With r²SCAN + SOC, we obtain for AgZn2GaTe4 (space group I-42m) a undoped Seebeck coefficient (600 K) of -556 μV/K and a undoped Seebeck coefficient (900 K) of -343 μV/K.